Simulation summary

rev-vdW-DF2 predicts that the reaction Ru(EtCp)(dmpd)* → Ru(EtCp)* + dmpd* on Ru(0001) precovered with 7.5 CO per nm² (1.59 nm² cell, dmpd: 2,4-dimethylpentadienyl) (remark: this method missed its lab check on clean surfaces' barriers; the barrier may be too high, as the path starts above the reactants' lowest state; DFT didn't follow the whole path) has an activation energy from the adsorbed reactant of 1.71 eV. RPBE//rev-vdW-DF2 predicts that NH₂N(a) → NHN(a) + H(a) on the Ir(100) facet has an activation energy from the adsorbed reactant of 0.90 eV. RPBE//rev-vdW-DF2 predicts that the reaction CH3CH(CH3)OH* → CH3C(CH3)OH* + H* on Rh(111) precovered with 1.9 (EtCp) per nm² (1.57 nm² cell) has an activation energy from the adsorbed reactant of 0.93 eV. r2SCAN+rVV10//rev-vdW-DF2 gives N₂O* → NO* + N* on ethylbenzene-precovered Mo(110) (1.7 molecules/nm²) (1.75 nm² cell, PhEt: ethylbenzene) (remark: the same calculation in rev-vdW-DF2 missed its lab check on clean surfaces' barriers; it may split as it lands; the search may have missed a lower arrangement of the layer) an activation energy from the adsorbed reactant of 0.59 eV. r2SCAN+rVV10//rev-vdW-DF2 gives the reaction Al(CH3CH(CH2)CH3)2(dmap)* → Al(CH3CH(CH2)CH3)(dmap)* + CH3CH(CH2)CH3* on Al/Cu-terminated η2-CuAl(001) (axes b < c < a) (dmap: 1-dimethylamino-2-propoxide) (remark: the same calculation in rev-vdW-DF2 missed its lab check) an activation energy from the adsorbed reactant of 0.28 eV and an apparent activation energy relative to the gas-phase reactant of -2.24 eV. optB88-vdW//rev-vdW-DF2 predicts that loss of one H atom from adsorbed CH₃NHCH₂CH₂N(CH₃)CH₃ to the surface, forming CH₃N(CH₃)CH₂CH₂NCH₃* and H*, on Al-terminated NiAl(100) (remark: the same calculation in rev-vdW-DF2 missed its lab check) has an activation energy from the adsorbed reactant of 0.70 eV and an apparent activation energy relative to the gas-phase reactant of -1.46 eV. RPBE//rev-vdW-DF2 gives the reaction SiCH2CHCH2* → CH2CHCH2* + Si* on Ni/Si-terminated NiSi(010) (axes b < a < c) (remark: the barrier may be too low, as DFT didn't follow the whole path) an activation energy from the adsorbed reactant of 0.41 eV. rev-vdW-DF2 gives the reaction Al(EtCp)Cl2* → Al(EtCp)Cl* + Cl* on Al-terminated Ni2Al3(10-11) (remark: this method missed its lab check) an activation energy from the adsorbed reactant of 0.22 eV and an apparent activation energy relative to the gas-phase reactant of -2.29 eV.